DFT results

Task: estimate the r2SCAN result for Ni5As (nickel arsenide) (space group No. 12).
Answer: nearest-neighbour bond length d(Ni–As) 2.28 Å

Q: What does r²SCAN+rVV10 give for La4RhIrSe2 (lanthanum rhodium iridium selenide) (space group No. 10)?
A: The intraband plasma frequency is 3.54 eV, the RMS Fermi velocity is 4.58 ×10⁵ m/s, the ρλ is 19.0 ×10⁻¹⁶ Ω m², the minimum plasma frequency is 3.47 eV, the maximum plasma energy ħω_p is 3.65 eV and the best-axis ρλ is 16.3 ×10⁻¹⁶ Ω m².

Task: estimate the r²SCAN shifted to the HSE06 gap result for CaInAlS4 (calcium indium aluminum sulfide) (space group No. 63).
Answer: calculated absorption threshold measured from the band-gap energy 0.68 eV, optical absorption edge at 10 μm⁻¹ (direct transitions only) 4.33 eV, direct optical absorption coefficient α at λ = 589 nm 0.00 per μm and ideal solar cell efficiency for a 0.5 μm thick absorber with direct absorption only 3.8 %

Task: estimate the r2SCAN result for intermetallic Pt2InAl (space group No. 194).
Answer: absolute value of the nuclear quadrupole coupling constant of aluminum 14.4 MHz and highest zero-field quadrupole resonance frequency of the Al nuclei 4.33 MHz